Calculated properties

According to HSE06 ΔSCF on r2SCAN geometries, a Ga atom (neighbours O at 1.84, 1.86, 2.01 and 2.13 Å; H at 1.65 Å; nearest metal Zn at 3.00 Å; 1.65 Å from the defect) at an O vacancy holding two H (charge +2; as one H on metal and a hydroxyl; the missing O was bonded to 2 In, 1 Ga and 1 Zn; nearest metals Ga at 1.7 Å, Zn at 2.2 Å, In at 2.3 Å, In at 2.3 Å and In at 3.7 Å) in InGaZnO4 (amorphous, quench rate = 270 K/ps) (remark: not checked against measurements; a learned potential made the glass; without the cell's charged background, about 0.2 eV higher per unit of positive charge) has a Ga 2p core-level shift (CLS) from the mean Ga binding energy in the pristine film of 0.58 eV.